{"formula": "ordered Sn1.5Ge0.5SiN4", "sg": "Pm, monoclinic", "case": "(100) biaxial strain, ε = +1.5%", "xc": "HSE06@PBE", "calculated smallest direct gap [eV]": 2.314}
{"formula": "BaSrTi2O6", "sg": "P4/mmm", "xc": "GGA-PBEsol", "remark": "doubtful: it includes the strain energy of another functional's geometry", "formation energy [eV per atom]": -3.20}
{"formula": "rock-salt InP", "sg": "Fm-3m", "experiment": "InP (F-43m): band gap 1.35 eV (300 K)", "xc": "DFT-LDA", "calculated band gap [eV]": 0.00}
{"formula": "ordered Hg0.5Cd0.5Se0.25S0.25Te0.5", "sg": "Pmm2, orthorhombic", "case": "(001) biaxial strain, ε = -0.5%", "xc": "DFT-LDA", "lattice constant a [Å]": 4.360, "lattice constant b [Å]": 17.47, "lattice constant c [Å]": 6.199, "density [g/cm³]": 6.981, "mean distance to the nearest neighbour [Å]": 2.625, "shortest distance from Hg to its first shell of neighbours [Å]": 2.579}
{"formula": "CdMnSeTe", "sg": "R3m", "case": "spins alternating (0001) planes", "xc": "GGA-PBE", "largest spin moment on one atom [μB]": 4.829}
{"formula": "zinc-blende cadmium oxide", "experiment": "CdO (Fm-3m): bulk modulus 140 GPa", "xc": "PBE+D4", "bulk modulus [GPa]": 98}
{"formula": "ordered CdS0.2Se0.4Te0.4", "sg": "R3m, rhombohedral", "xc": "GGA-PBEsol", "volume [Å³ per atom]": 23.7}
{"formula": "SnSi11", "sg": "C2, monoclinic", "xc": "PET-OMat-S (machine-learned potential)", "shear modulus (Hill average) [GPa]": 55.02, "Young's modulus (Hill average) [GPa]": 134.5, "Poisson's ratio (Hill average)": 0.222, "Vickers hardness (empirical estimate) [GPa]": 8.307, "longitudinal speed of sound in a polycrystal [km/s]": 7.470, "transverse speed of sound in a polycrystal [km/s]": 4.465}
{"formula": "ScCrO3 (scandium chromite)", "sg": "R3c, rhombohedral", "xc": "PBE+U", "magnetic moment [μB per atom]": 0.60}
{"formula": "GeCN2O", "sg": "P2_1, monoclinic", "case": "under +2.25% shear between [100] and [010]", "xc": "GGA-PBEsol", "energy relative to the unstrained cell [meV/atom]": 1.546, "shear stress [GPa]": 2.310}
{"formula": "CsCuCl3", "sg": "C2221", "case": "-0.5% biaxial strain in the (001) plane", "xc": "SevenNet-0 (machine-learned potential)", "energy relative to the unstrained cell [meV/atom]": 0.120, "mean in-plane stress, positive in tension [GPa]": -0.134}
{"formula": "Al6Sb5Bi", "sg": "P-4m2", "xc": "optB88-vdW", "calculated band gap [eV]": 0.99}
{"formula": "SiC (silicon carbide)", "sg": "P3m1, trigonal", "experiment": "SiC (phase not stated): density 3.2 g/cm³ (fiber)", "xc": "GGA-PBE", "density [g/cm³]": 3.171, "mean distance to the nearest neighbour [Å]": 1.895, "lattice constant a [Å]": 3.094, "lattice constant c [Å]": 12.66, "shortest distance from Si to another atom [Å]": 1.894}
{"formula": "ordered AlP0.5As0.5", "sg": "P-4m2, tetragonal", "case": "[110] axis strained uniaxially by -1%", "xc": "GGA-PBEsol", "remark": "without LO-TO splitting", "highest zone-center phonon [cm⁻¹]": 440}
{"formula": "IrCo2CuAl2", "sg": "P-4m2, tetragonal", "xc": "GGA-PBEsol", "remark": "not the ground state", "magnetic moment [μB per atom]": 0.39}
{"formula": "cubic LAO", "case": "(111)-plane biaxial strain: +2.4%, cell clamped out of plane", "experiment": "unstrained LaAlO3 (perovskite, R-3c): band gap 5.6 eV", "xc": "rSCAN", "calculated band gap [eV]": 3.88}
{"formula": "Sr2TaSnO6", "sg": "P4/mmm, tetragonal", "case": "at 4.5 GPa", "xc": "GGA-PBE", "remark": "doubtful", "density of states within about 0.2 eV of the Fermi level [states/eV per atom]": 0.180}
{"formula": "Co3NiGeSi3", "sg": "R3, rhombohedral", "case": "(0001) biaxial strain, ε = +2%", "xc": "GGA-PBEsol", "calculated band gap [eV]": 0.00}
{"formula": "rock-salt germanium telluride", "xc": "DFT-LDA", "calculated smallest direct gap [eV]": 0.164}
{"formula": "K2LuCuI6", "sg": "Fm-3m, cubic", "xc": "PET-OMat-S (machine-learned potential)", "elastic constant C11 [GPa]": 18.13, "elastic constant C12 [GPa]": 21.41, "elastic constant C44 [GPa]": 8.52}
{"formula": "SbPbPCl", "case": "2D sheet", "xc": "r²SCAN", "remark": "doubtful", "work function [eV]": 3.89}
{"formula": "Sc2GeSiO7", "sg": "Cm", "case": "at 12 GPa", "xc": "PBE0", "calculated band gap [eV]": 7.55}
{"formula": "WCoCuAl", "sg": "P4mm", "case": "-1% uniaxial strain along [100]", "xc": "EAM (force field)", "energy relative to the unstrained cell [meV/atom]": 0.213, "uniaxial stress, positive in tension [GPa]": -0.486}
{"formula": "ordered In0.5Ga0.5As0.5Sb0.5", "sg": "Pmm2, orthorhombic", "xc": "GGA-PBEsol", "formation energy [eV per atom]": -0.13}
{"formula": "beta′-MgAg", "case": "(001) biaxial strain, ε = +1.5%", "xc": "EAM (force field)", "energy relative to the unstrained cell [meV/atom]": -0.158, "mean in-plane stress, positive in tension [GPa]": -0.046}
{"formula": "ScSbTe3", "sg": "Cc, monoclinic", "xc": "GGA-PBE", "volume [Å³ per atom]": 35.3}
{"formula": "ScInAl2O6", "sg": "R3, rhombohedral", "case": "(11-20) biaxial strain, ε = -2%", "xc": "GGA-PBEsol", "mean in-plane stress, positive in tension [GPa]": -6.825}
{"formula": "BaPbH6", "sg": "R-3m, rhombohedral", "case": "at 12 GPa", "xc": "rSCAN", "calculated smallest direct gap [eV]": 1.996}
{"formula": "ordered W0.75Mo0.25S1.5Se0.5", "sg": "Imm2, orthorhombic", "case": "(010) biaxial strain, ε = +1%", "xc": "DFT-LDA", "remark": "doubtful", "electron effective mass [electron masses]": 0.56}
{"formula": "AlN (aluminum nitride)", "sg": "P-6m2, hexagonal", "xc": "revPBE+D3(BJ)", "energy relative to the zinc blende structure [meV/atom]": 723.3}
{"formula": "CsCl-type GdAg", "sg": "Pm-3m", "xc": "r²SCAN+rVV10", "magnetic moment [μB per atom]": 3.81}
{"formula": "BiAlO3", "sg": "R3m, rhombohedral", "xc": "HSE06@PBE", "calculated band gap [eV]": 3.95}